Computed values

| crystal | space group | theory | result |
|---|---|---|---|
| Bi₂Ti₄P | I4/mcm | DFT (r2SCAN) | cell volume per atom 19 A^3/atom |
| AlZrPd₂ | R-3m | DFT (r2SCAN) | NN Pd–Al separation 2.70 Å; NN Pd–Zr separation 2.75 Å |
| PbTl₂SiO₄ | Pmn2₁ | hybrid DFT (HSE06) | calculated band-gap energy 2.5 eV |
| Pt₈Y₃La | P3m1 | DFT (r2SCAN) | 450 nm reflectance 54 %; 550 nm reflectance 55 %; 633 nm reflectance 53 %; 650 nm reflectance 53 % |